First-principles data

[DFT-r2SCAN] BiILi₂O₅ (P1̄, triclinic): ρ = 5.91 g/cm³, energy relative to the most stable decomposition products = 67 meV per atom, cohesive energy (E_coh) = 3.59 eV/atom
[DFT-r2SCAN] Fe₆La₄O₁₅ (Cm, monoclinic), (111̄) surface plane: surface formation energy = 1.08 J/m2
[DFT-r2SCAN] Be₁₃C₅N₂ (R3m, rhombohedral): magnetic moment = 0.00 μB per atom
[r2SCAN+U] infinite-layer CuO₂Sr (P4/mmm, tetragonal): E(trial's own order) − E(lowest order found, collinear or not) = 0.0 meV per magnetic atom, stabilisation energy of non-collinear magnetic order at fixed crystal structure = 0.0 meV per magnetic atom, noncollinear (NCL) energy gain ΔE vs. the lowest collinear (CL) state = 0.0 meV per magnetic atom, E(lowest coplanar or collinear) − E(noncoplanar) = 0.0 meV per magnetic atom, stabilization energy of the lowest collinear or noncollinear state relative to the ferromagnet = 129 meV per magnetic atom, net magnetization after relaxing the spin orientations = 0.00 T